Simulation summary

HSE06 run on Si vacancy near the heterointerface of Si₀.₅Ge₀.₅ coherently grown on Si(001), 2.0 Å into the Si from interface 1, at a site bonded to 4 Si (remark: one site in one model) finished: M_tot (spin) for charge state 0 = 0.00 μB, d_min(Si–Si) across the vacancy, q = 0 = 2.97 Å
HSE06 run on an O vacancy near the interface of amorphous ZrO2 on amorphous Al2O3, 0.1 Å into the amorphous Al2O3 from interface 1, at a site bonded to 1 Al + 2 Zr (remark: one site in one model) finished: M_tot (spin) for charge state -1 = 1 μB, d_min(Zr–Zr) across the vacancy, q = -1 = 3.00 Å, maximum on-site spin moment from Hirshfeld partitioning, on Zr, charge state -1 = 0.44 μB